Compound  Space group  System  Method  Remark  Result
two-atom system of uncharged Li and Co in free space  -  lowest electronic state found, spin-unrestricted  scalar-relativistic LDA  unlike r2SCAN's  net number of unpaired spins (1 Å apart) 0.00; net number of unpaired spins (1.1 Å apart) 0.00
isolated slab with 6 metal-atom layers built from bulk ferroelectric Pca21 ZrO$_2$ in the (100) orientation  -  polar axis c, at -1.5% biaxial strain, bare  r2SCAN+rVV10  not checked against measurements  effective coordination number in cation layer 1 (counted from the surface, mean of both faces) 4.8; effective coordination number in cation layer 2 (counted from the surface, mean of both faces) 6.1; effective coordination number in cation layer 3 (counted from the surface, mean of both faces) 6.5
non-crystalline In–Ga–Zn oxide with [In]:[Ga]:[Zn] = 4:2:3  -  Ga atom (neighbours O at 1.84, 1.85, 1.90 and 1.90 Å; nearest metal In at 3.07 Å), defect-free, quenched sample 3  LAK ΔSCF on r2SCAN geometries  not checked against measurements; a learned potential made the glass  core-level Ga 2p binding-energy shift (relative to its element's mean in the defect-free film) -0.05 eV
the reaction Al(acac)I2* → Al(acac)I* + I* on Al/Co-terminated CoAl(110)  -  acac: acetylacetonate  rev-vdW-DF2  this method missed its lab check; the barrier may be far too high, as the path may not begin at the reactant's lowest pose  energy of the transition state relative to the gas-phase reactant -2.38 eV
the gas-phase dissociation IrCl(CO)3⁺ → IrCl(CO)2⁺ + CO  -  -  ωB97M-V//ωB97X-D3(BJ)  not checked against measurements  dissociation energy at 0 K 1.83 eV
Mg$_5$Ga$_2$ (pentamagnesium digallide)  Ibam, #72  r2SCAN structure, axes c < a < b  r2SCAN + Boltzmann transport with a constant mean free path  this method missed its lab check; the mean Hall coefficient's sign depends on the scattering that is assumed; the bands' parts of the mean Hall coefficient nearly cancel, so unequal scattering could change even its sign  ordinary weak-field Hall coefficient at 295 K (negative if electron-like) (field along a) -0.407 ×10⁻¹⁰ m³/C; ordinary weak-field Hall coefficient at 295 K (negative if electron-like) (field along b) -0.495 ×10⁻¹⁰ m³/C; ordinary weak-field Hall coefficient at 295 K (negative if electron-like) (field along c) 1.05 ×10⁻¹⁰ m³/C; ordinary weak-field Hall coefficient at 295 K (negative if electron-like) (averaged over directions) 0.051 ×10⁻¹⁰ m³/C
H:Si$_{0.5}$Ge$_{0.5}$(100)-2×1 with both atoms of every dimer singly H-terminated  -  cell's unreacted Ge-H bonds (4, held in place) around the step Si-H* + SiMe3(NMe2) → Si-SiMe3* + HNMe2, 1.2 nm² cell  PBEsol Born charges  not checked against measurements; one random arrangement of the alloy; rough, from few k-points  summed infrared intensity of their stretches (before the step, field normal to the surface) 102 km/mol
gas-phase protolysis RhCp(CO)2 + HI → RhI(CO)2 + CpH  -  -  r2SCAN-D4//ωB97X-D3(BJ)  the same calculation in ωB97M-V missed its lab check on activation energies; the saddle lies below the separated products  activation enthalpy at 298 K (from separated reactants, singlet path) 67.7 kJ/mol
GaAs (gallium(III) arsenide)  -  H interstitial defect, in the growth that favours it most, with chemical potentials relative to the elements of -0.71 eV for H  r2SCAN with HSE06 band edges  not checked against measurements  formation energy with Fermi level at valence band top (charge +1) 1.46 eV; formation energy with Fermi level at valence band top (charge -1) 3.18 eV; formation energy with Fermi level in mid gap 2.14 eV
WSi$_2$ (tungsten disilicide)  I4/mmm, #139  C11b structure, in uniaxial strain normal to (110), lateral lattice held  PBEsol  past the first instability in r2SCAN  true tensile stress (at 30% tensile strain) 41.5 GPa
adsorbate-free Cu(111) surface  -  ordered monolayer of the phosphonic acid C11H25O3P (R-PO(OH)2 → RPO3H* + ½ H2, R = undecyl), 5.21 molecules per nm², 2 per cell  BEEF-vdW on rev-vdW-DF2 geometries  this kind of calculation missed its lab check; such changes were mostly too negative  change in work function on coating -0.91 eV
gas-phase DEA reaction MgH$_2$ + e⁻ → MgH + H⁻  -  -  PBE0-D3(BJ)//ωB97X-D3(BJ)  not checked against measurements  thermochemical threshold energy at 0 K 2.20 eV
the gas-phase dissociative ionization e⁻ + IrI(CO) → IrI⁺ + CO + 2 e⁻  -  -  CCSD(T)//ωB97X-D3(BJ)  not checked against measurements; a ground state's spin is unsure  thermochemical threshold energy at 0 K 10.81 eV
Ti(OiPr)4 adsorbed on bare Ge(100), with buckled dimers (p(2×2))  -  coverage 0.39 per nm², intact  r2SCAN+rVV10  -  deformation energy of the surface 0.16 eV; deformation energy of the adsorbate 0.48 eV; interaction energy of the deformed adsorbate and surface -2.48 eV; nonlocal dispersion term of the adsorption energy -0.74 eV
wurtzite AlN with Zn on 8.33% of the cation sites and Zr on 8.33% of the cation sites  -  stress-free, one quasi-random Al40Zn4Zr4N48 cell  HSE06  the same calculation in r2SCAN+rVV10 missed its lab check  optical permittivity perpendicular to c 4.54; optical permittivity along c 4.79
the reactant complex of the gas-phase silylation RhCl3 + SiH4 → Rh(SiH3)Cl2 + HCl  -  singlet  ωB97X-D3(BJ)  -  Rh-H distance (shorter additional bond between the two reactants) 1.54 Å; Rh-H Mayer bond order (shorter additional bond between the two reactants) 0.64; Rh-H distance (longer additional bond between the two reactants) 1.84 Å; Rh-H Mayer bond order (longer additional bond between the two reactants) 0.29; total Hirshfeld charge on the first reactant's atoms -0.38 e
RuAl (ruthenium aluminide)  Pm$\bar{3}$m, #221  S randomly substituted for Al, 11.8 per 100 lattice sites, or 24% of the Al sites  PBEsol  -  density 8.22 g/cm³; volume change from the perfect crystal with as many sites (uncertain by 0.5 points or more) -1.0 %
α-cristobalite SiO2(101) with 4.9 single silanols per nm²  -  band of the torsion of OH bonded to Si (one mode per cell) at the reacting site after the step Hf-O-H* + ZrCl4 → Hf-O-ZrCl3* + HCl (earlier: HfCl4 binds at O-H and loses Cl as HCl, then H2O replaces the grafted group's Cl with OH, releasing HCl (three times)), 1.6 nm² cell  r2SCAN+rVV10  the product may have lower forms; less sure, as it couples to atoms that were held  share of the named motion in the band 54 %
InGaZnO$_4$ in a low-density amorphous state at 5.53 g/cm³  -  Ga atom (bonded to 5 O; 3.57 Å from the defect) at interstitial H (charge +1; as a hydroxyl; nearest metals In at 2.5 Å, Zn at 2.6 Å, In at 2.6 Å, Zn at 2.7 Å and Ga at 2.9 Å)  LAK on r2SCAN geometries  such values missed their lab check; a learned potential made the glass; includes a lasting rearrangement of the glass  quadrupole coupling C_Q of ⁷¹Ga 8.6 MHz
gas-phase reaction GaMe3(NCMe) → GaMe3 + MeCN  -  NCMe: acetonitrile  a collision-limit estimate on PBE0-D3(BJ)  not checked against measurements  log10 of an upper bound on the high-pressure rate constant in s⁻¹ (200 °C) 12.8
amorphous HfO$_2$ with 6.7×10¹⁴ OH/cm²  -  reaction Hf(NMe2)4 → HfC8H24N4(H)* (in which the surface's O-H bond parts, with what it took from the surface in brackets; Hf(NMe2)4 = tetrakis(dimethylamido)hafnium) at a full inhibitor layer of 1,3-dimethylimidazol-2-ylidene (bound by IMe + H* → C5H9N2*; 0.8 per nm²), 1.19 nm² cell, gas at 10 Pa  transition-state theory on rev-vdW-DF2//r2SCAN+rVV10  not checked against measurements; crowded by its periodic images; one patch of a glass that a learned potential made; with estimated vibrations  log10 of the rate constant of the reaction from the adsorbed state in s⁻¹ (250 °C) 10.9
O vacancy near the monoclinic-HfO$_2$(001)/amorphous-SiO$_2$ interface  -  0.7 Å into the monoclinic HfO2 from interface 1, at a site bonded to 2 Hf  HSE06  one site in one model  net spin moment (charge state 0) 0.00 μB; shortest distance across the vacancy, Hf-Hf (charge state 0) 3.24 Å
corundum (aluminium oxide)  -  O vacancy, net spin 1 μB at charge +1 and 0 μB at charge 0  DD-r2SCAN  such values missed their lab check  emission width at 0 K (electron capture at charge +1) 0.77 eV; emission width at 0 K (hole capture at charge 0) 0.81 eV
polar orthorhombic (Pca21) Hf0.5Zr0.5O2 with Y on 6.25% of the cation sites and compensating vacancies on 1.56% of the O sites  -  (001) film at 0% biaxial strain, one quasi-random Hf15Zr15Y2O63 cell, uniform polarization reversal through the tetragonal structure  PBEsol  not checked against measurements  switching barrier 45.4 meV per formula unit; energy of the reversed state relative to the start, with the dopants left in place 14.9 meV per formula unit; spontaneous polarization (half the charge switched along c) 49.3 μC/cm²
Ce-substituted Pca2₁ ZrO$_2$, 6.25% of cation sites  -  (001) film at -3% biaxial strain, one quasi-random Zr30Ce2O64 cell  r2SCAN+rVV10  -  effective coordination number of Ce 6.6; mean bond length of Ce 2.240 Å; effective coordination number of Zr 6.8; mean bond length of Zr 2.125 Å; effective coordination number of O 3.4; mean bond length of O 2.128 Å
initially bare wurtzite ZnO(10$\bar{1}$0) after substitution of 6.0 O/nm² by S  -  1.34 nm² cell  r2SCAN+rVV10  -  number of broken back bonds in the cell 0.0
dissociation of adsorbed HN(CH$_3$)$_2$ into adsorbed N(CH$_3$)$_2$ and H on the Al/Ir-terminated IrAl(110) surface  -  -  optB88-vdW//rev-vdW-DF2  the same calculation in rev-vdW-DF2 missed its lab check  activation barrier from the adsorbed reactant 0.96 eV; energy of the transition state relative to the gas-phase reactant -0.31 eV
R-type MoS$_2$ homobilayer with AbA BcB stacking  -  sites lettered from the bottom, anions in capitals, in an applied vertical field D/ε0, positive upward, atoms held fixed, steps are vacuum above minus below, without the applied field's own drop  rev-vdW-DF2  not checked against measurements  electrostatic potential step at -2 V/nm -2148.8 mV; electrostatic potential step at -1 V/nm -1105.6 mV; electrostatic potential step at -0.4 V/nm -480.1 mV; electrostatic potential step at 0 V/nm -62.8 mV; electrostatic potential step at 0.4 V/nm 354.3 mV; electrostatic potential step at 1 V/nm 979.9 mV
amorphous In-Ga-Zn oxide (In:Ga:Zn = 1:1:2)  -  O atom (bonded to 1 In and 3 Zn; 3.37 Å from the defect) at interstitial H (charge -1; as H on metal; nearest metals Zn at 1.7 Å, In at 1.9 Å, Ga at 2.9 Å, Zn at 3.4 Å and Zn at 3.5 Å)  r²SCAN  not checked against measurements; a learned potential made the glass; usually not the lowest form at this charge; without the cell's charged background, about 0.2 eV higher per unit of positive charge; with the core hole its sign may differ  initial-state O 1s binding-energy shift (relative to its element's mean in the defect-free film) 0.15 eV; initial-state O 1s binding-energy shift (relative to the same atom without the defect) 0.00 eV
polar orthorhombic (Pca21) ZrO2 with Fe on 12.5% of the cation sites and compensating vacancies on 3.12% of the O sites  -  stress-free, one quasi-random Zr28Fe4O62 cell, single domain, axis 1 the long one and 3 along the polarization as counted from fluorite  HSE06  not checked against measurements; the polar phase is strongly distorted  piezoelectric constant d33 -1.8 pm/V; piezoelectric constant d31 -3.6 pm/V; piezoelectric constant d32 -3.1 pm/V; piezoelectric constant d15 -3.4 pm/V; piezoelectric constant d24 8.1 pm/V; piezoelectric constant d33,f of a clamped film (along c) -3.66 pm/V
two-atom system of uncharged He and Zn in free space  -  lowest electronic state found, relative to the separate atoms  scalar-relativistic PBE0  not checked against measurements  interaction energy (2 Å apart) 0.636 eV; interaction energy (2.2 Å apart) 0.376 eV; interaction energy (2.4 Å apart) 0.218 eV; interaction energy (2.6 Å apart) 0.123 eV; interaction energy (2.8 Å apart) 0.067 eV; interaction energy (3 Å apart) 0.035 eV
wurtzite GaN  P63mc  vacancy on N's site, charge +1, no free-carrier scattering, 1e20 defects/cm³, averaged over directions  HSE06 (partly with r2SCAN force constants) + T-matrix and Boltzmann transport  the same calculation in r2SCAN missed its lab check on dopants that give free carriers; the defect's scattering is probably a little low; a lower structure may have been missed; this charge state may not be the stable one  lattice thermal conductivity at 300 K (free paths limited by boundaries to 20 nm) 16.2 W/(m K); lattice thermal conductivity at 300 K (free paths limited by boundaries to 100 nm) 32.1 W/(m K); lattice thermal conductivity at 300 K (free paths limited by boundaries to 1000 nm) 52.6 W/(m K)